| compound | system | functional | remark | free-surface segregation energy, ΔE_seg^FS, relative to substitutional solute in bulk Ru, for the lowest-energy site on either fracture surface (negative = segregation favored) [eV] |
|---|---|---|---|---|
| Sn at the symmetric [1-210] tilt grain boundary with (10-11) boundary plane in hcp Ru | one segregated atom for every 0.66 nm² of boundary | r2SCAN meta-GGA | not checked against measurements | -2.69 |